pseudomorphic Si<sub>0.5</sub>Ge<sub>0.5</sub> layer on the Si(001) substrate, Ge atom (bonded to 3 Si at 2.39 to 2.59 Å and 1 Ge at 2.51 Å; 2.1 Å from the defect's centre; 2.1 Å into the Si0.5Ge0.5 from the interface) at a Ge vacancy (charge -2; 0.7 Å into the Si0.5Ge0.5 from the interface) in a stack | PBEsol ΔSCF on HSE06 geometries (remark: atoms' shifts narrowly missed their lab check; one small model of the interface) | Ge 2p core-level shift (CLS) referenced to the same atom in the defect-free cell: -0.68 eV | initial-state component of the Ge 2p CLS vs. the same atom in the defect-free cell: -0.59 eV | final-state relaxation contribution to the Ge 2p BE shift vs. the same atom with no defect: -0.09 eV
W_Ga + H near the interface of amorphous SiO<sub>2</sub> on amorphous InGaZnO<sub>4</sub>, 0.3 Å deep in a-InGaZnO<sub>4</sub>, measured from interface 1 | hybrid DFT (HSE06) (remark: one site in one model; the passivant doesn't stay bonded at the defect; an unsure charge correction; its depth differs with its charge; not checked against measurements) | defect passivation energy, H<sub>2</sub> molecule reference, mid-gap Fermi level of amorphous InGaZnO<sub>4</sub> (negative = energy released): -1.82 eV
C in Fd-3m, B on C's site next to a vacancy of C, net spin 2 μB at charge -1 and 1 μB at charge -2 | DFT (r2SCAN) (remark: the pair isn't bound at some charges; such values missed their lab check) | emission linewidth at 0 K for electron capture by the -1 charge state: 0.22 eV | FWHM at 0 K of the luminescence from hole capture by a centre of charge -2: 0.26 eV
ruthenium oxide RuO<sub>2</sub> in P4<sub>2</sub>/mnm, Cl hopping between interstitial positions, Cl on the O site with that atom kicked out in the ground state, along the fastest diffusion direction, [001], at 1 bar Cl<sub>2</sub>, assuming a dilute solution and no compound formation | RPBE + harmonic transition-state theory on rescaled r2SCAN geometries and vibrations (remark: not checked against measurements; run without spin, though r2SCAN would give the crystal moments; one saddle of the network is mostly a move of host atoms, with an assumed prefactor; an unconverged hop may be higher; reaching this path from the most stable site may cost more) | log₁₀[Φ/(atoms m⁻¹ s⁻¹)] at 100 °C: -68.7 | log₁₀[Φ/(atoms m⁻¹ s⁻¹)] at 400 °C: -30.4 | log₁₀[Φ/(atoms m⁻¹ s⁻¹)] at 800 °C: -12.5
SiC in P6<sub>3</sub>mc, Mg on Si's site at the Si core of the Frank partial of vacancy type, 4H polytype, b = 1/4[0001], u = ⟨11-20⟩, stacking-fault plane (0001), lowest-energy core model found, linear defect density 1 per 12.3 Å | DFT (r2SCAN) | nearest-neighbor distance of Mg at the dislocation core, charge state 0: 2.12 Å | Löwdin charge on Mg at the dislocation core in charge state 0: 1.52 e | distance r from the core center, most stable site, charge state 0: 2.1 Å | Voronoi excess volume, before segregation, of its most favourable core site at charge 0: 13.7 %
free-standing (111) slab of polar orthorhombic (Pca21) HfO<sub>2</sub> with 5 cation layers, polar axis ∥ c, 4 O_ads (peroxide)/45 Å² on each face | r2SCAN+rVV10 (remark: not checked against measurements; the relaxation didn't fully converge; unsure, as the film's gap is nearly or fully closed in r2SCAN+rVV10; without spin, though a triplet is lower in r2SCAN+rVV10; includes the effect of the field from its faces' net charge) | slab energy in excess of the bulk crystal and free O<sub>2</sub> at 0 K, divided by the total area of both surfaces: 2.410 J m-2 | relative energy (references: bulk monoclinic P21/c and free O<sub>2</sub>, 0 K): 720.4 meV per cation | surface peroxide formation energy E<sub>f</sub> per extra O atom (bare slab reference, O<sub>2</sub> reservoir, negative if favorable): 0.453 eV
clean GaAs(001)-(2×4)β2, reaction Sb2(g) → Sb2* (adsorption of a growth species), 2.55 nm² surface cell | RPBE//r2SCAN+rVV10 (remark: not checked against measurements) | adsorption energy E<sub>ads</sub> (negative if bound): -0.82 eV
amorphous In-Zn oxide (In:Zn = 1:3), Zn atom (bonded to 4 O; 3.38 Å from the defect) at an O vacancy holding two H (charge +2; as one H on metal and a hydroxyl; the missing O was bonded to 4 Zn; nearest metals Zn at 1.9 Å, Zn at 1.9 Å, Zn at 2.1 Å, Zn at 3.2 Å and Zn at 3.4 Å) | LAK on r2SCAN geometries (remark: such values missed their lab check; a learned potential made the glass) | ⁶⁷Zn C_Q: -15.1 MHz
an O vacancy with added H near the interface of amorphous Al2O3 on bixbyite In2O3(001), 5.2 Å into the amorphous Al2O3 from interface 1 | hybrid DFT (HSE06) (remark: one site in one model; the defect moves or rebonds away from this site; a lower structure may be missing; the passivant doesn't stay bonded at the defect; includes a wider rearrangement of the stack; its depth differs with its charge; not checked against measurements) | dissociation energy for release of a free H atom, defect charge q = +2 in both initial and final states: -0.38 eV
H transfer from adsorbed HCOOH to the surface, leaving adsorbed COOH, on Ru(0001) already bearing 1.9 MeCp ligands per square nanometer, surface cell area 1.59 nm² | optB88-vdW//rev-vdW-DF2 (remark: not checked against measurements) | Δ<sub>r</sub>E for separately adsorbed species: -0.86 eV
Si(111) with one Si-Cl bond per outermost atom, of which 5.2 per nm² are converted to Si-F, recoil ejection of SiF from the surface, T = 0 K, supercell area 1.15 nm², one trajectory following a 7.684 eV outward normal recoil of the whole SiF species, with its Si atom 2.06 Å deeper than the topmost atom and 3 Si–Si bonds to the surface | r2SCAN molecular dynamics | magnetic moment summed over the atomic spheres of the SiF at 113.58 fs: 0.20 Bohr magnetons
Ge(110):H (1 H per top Ge), etch step (*Ge)(*GeH)Ge(OH)2 + H2O(g) + H2O(g) → (*Ge)Ge(OH)3 + *GeH2 + H2O(g) (H2O breaking the Ge-Ge chain bond, with a second H2O as the proton's relay; once the site has reacted with 1 H2O), 1.36 nm² surface cell | r2SCAN+rVV10 (remark: the saddle covers only a later part of the step) | lower bound on the imaginary frequency of the transition state: 328 cm-1